Calculated properties

## tetragonal BiOCl, at 2 GPa
PBE+D3(BJ) results
lattice constant a: 3.890 Å
unit-cell parameter c: 7.159 Å
calculated density: 7.985 g/cm^3
mean nearest-neighbour distance: 2.562 Å
shortest O–X distance (X in the first shell): 2.322 Å
longest center-to-vertex distance in the O coordination polyhedron: 2.322 Å
experiment: BiOCl (bismoclite, P4/nmm) at ambient pressure: a = 3.9, c = 7.38 Å (X-ray diffraction), density = 7.72 g/cm³

## TaBSi2 in P3m1
r²SCAN results
lowest ω_opt(Γ) (< 0 if imaginary): 232.8 cm-1

## A-type Lu2O3
HSE results
calculated bandgap: 5.6 eV
experiment: Lu2O3 (cubic, Ia-3): band gap = 5.8 eV

## TiMoC2 in No. 166, +2.4% [0001] uniaxial strain
WC results
density of states within about 0.2 eV of the Fermi energy: 0.336 states/eV per atom
average vF: 5.061 10⁵ m/s